Simulation summary

crystal, symmetry, system, functional, remark, result
AlGa2In2As5, "Imm2, No. 44", "(100) surface, thickness t = 8.2 Å", PET-OMAD-S (machine-learned potential), -, E_surf 0.60 J m-2
germanium (Ge), -, "neutral interstitial H atom, 54-atom supercell, elemental reference states", PW91, doubtful: it includes the strain energy of another functional's geometry, formation enthalpy 1.53 eV
1T-SnSSe, -, "2D sheet, 3-layer stack", LDA, doubtful, VBM depth below vacuum 5.82 eV
Cu6Ni, "C2/m, No. 12", -, MS2, -, calculated bandgap 0.00 eV
NbTaN, "P3m1, No. 156", "(11-20) surface, thickness t = 6.2 Å", PBEsol, -, DOS within ~0.2 eV of EF 0.725 states/eV per atom
zirconium ditelluride (ZrTe2), "P-3m1, No. 164", "substitutional I on the Te site, doped with 25% iodine and biaxially strained by +1% in the (0001) plane", PBE+D3(BJ), -, lattice constant a 3.904 Å; unit-cell parameter c 6.682 Å; average distance from the dopant site to its 3 nearest neighbors 2.966 Å; volume change per atom 2.524 %
Cs6OBr3Cl, "R-3c, No. 167", -, PBEsol, -, G_VRH 7.04 GPa; VRH-averaged elastic modulus E 17.70 GPa; C11 19.66 GPa; C12 7.34 GPa; C13 7.53 GPa; C33 25.91 GPa
In5P4As, "Imm2, No. 44", -, SevenNet-0 (machine-learned potential), -, elastic Debye temperature θD 263.1 K